First-principles data

## Si-Cl bond cleavage in Si(SiH₃)₃-Cl (cluster model of halogen-etched Si) by aqueous OH⁻, 3 additional explicit water molecules, 1 M etchant, direct pathway without adduct formation
PBE0-D3(BJ)/SMD//B3LYP-D4 results
remark: this method missed its lab check
relative Gibbs energy of the pre-reactive complex (25 °C, separated reactants as zero): 46.5 kJ/mol
free energy of the product complex with respect to the isolated reactants at 25 °C: -66.3 kJ/mol

## amorphous SiO2 with 4.1 OH per nm², tetrakis(dimethylamido)hafnium adsorbed on a full inhibitor layer of butylphosphonic acid (bound by BuPO3H2 + OH* → PC4H10O3* + H2O; 3.4 per nm²), less one molecule per cell,, 1.45 nm² cell
rev-vdW-DF2//r²SCAN+rVV10 results
remark: not checked against measurements; one patch of a glass that a learned potential made; the slab has a lower form
molecular adsorption energy, E(surface + molecule) − E(surface) − E(molecule): -1.25 eV

## clean m-HfO₂(1̄11), one impact of a neutral 25 eV Ar atom, incident along the normal, on a line that passes 0.80 Å from O 1.2 Å below the top and 1.59 Å from Hf 1.2 Å below the top, slab at 0 K
r²SCAN molecular dynamics results
remark: one trajectory, not a mean
kinetic energy of the remaining atoms at the end of the simulation (272 fs): 7.86 eV
final potential energy gain after 272 fs: 9.03 eV
energy lost to the surrounding solid (modeled as damping) by the end of the simulation at 272 fs: 4.89 eV

## gas-phase dissociation PhCHO → C7H5O (SMILES O=[C]c1ccccc1) + H, parent molecule: benzaldehyde
ωB97M-V//ωB97X-D3(BJ) results
remark: not checked against measurements
D_0: 3.84 eV

## gas-phase reaction SiMe4 + H2O → SiMe3(OH) + CH4
transition-state theory on PBE0-D3(BJ) results
remark: not checked against measurements; the barrier from the reactants' complex may be much higher
log10 of the rate per molecule in s⁻¹ at a co-reactant partial pressure of 100 Pa and 200 °C: -18.2
log10 of the rate per molecule in s⁻¹ at a co-reactant partial pressure of 100 Pa and 300 °C: -14.5
log10 of the rate per molecule in s⁻¹ at a co-reactant partial pressure of 100 Pa and 400 °C: -11.9

## Ge-doped monoclinic ZrO₂ (space group P21/c), 12.5% of cation sites, with the dopants filling adjacent cation planes one after another normal to the b axis of the polar phase, supercell of Zr₂₈Ge₄O₆₄, σ_ij = 0 for all components
HSE results
remark: not checked against measurements
orientationally averaged ε_∞: 4.44

## O at an interstitial site in a-InGaZnO₄, at a site where it rests at charge 0 as a peroxide ion, with O bonded to Ga at 1.85 Å, In at 2.28 Å, In at 2.29 Å, and O bonded to Zn at 1.96 Å, In at 2.22 Å
HSE06 (relaxed in HSE06) results
remark: a learned potential made the glass; not checked against measurements, and a related check on crystals missed; the RPA puts such levels lower in energy; one site in one model
E_c − ε(0/2-): 1.03 eV

## gas-phase EI fragmentation TaClBr + e⁻ → [TaCl]⁺ + Br + 2e⁻
CCSD(T)//ωB97X-D3(BJ) results
remark: not checked against measurements; a ground state's spin is unsure
0 K thermochemical threshold energy: 11.88 eV

## the product complex of the gas-phase ligand exchange MoO2Cl2 + Si2H6 → MoH(O)2Cl + SiH3SiH2Cl, singlet
ωB97X-D3(BJ) results
molar entropy at 298 K and 1 bar referenced to the isolated reactants: -144.4 J/(mol K)
sum of Hirshfeld charges on the atoms of the first reactant: -0.05 e

## surface reaction IrH(PF₃)₂_ads → IrH(PF₃)_ads + PF₃_ads at the Al/Ir-terminated (110) surface of IrAl
optB88-vdW//rev-vdW-DF2 results
remark: this method puts whole depositions too far uphill
energy change of the surface reaction, each species adsorbed on its own: -0.41 eV

## O-transfer step from adsorbed CF₃C(O)CC(O)CF₂O to the Cu(111) surface, CF₃C(O)CC(O)CF₂O* → CF₂C(O)CC(CF₃)O* + O*
RPBE//rev-vdW-DF2 results
E_TS − E_IS, with the adsorbed reactant as initial state: 1.42 eV

## a-InGaZnO (In:Ga:Zn = 3:1:2), O atom (neighbours Zn at 1.89 Å (which has 4 O), In at 2.06 Å (6 O), In at 2.11 Å (5 O)), defect-free, melt-quenched sample 1, broadened by 1 eV, energy scale aligned to the experimental peak of ZnO
r²SCAN with half a core hole results
remark: not checked against measurements; a learned potential made the glass
O K-edge absorption cross section at the 1st of 2 peaks: 0.74 Mb
peak absorption cross section at the oxygen K edge (2nd peak out of 2): 1.04 Mb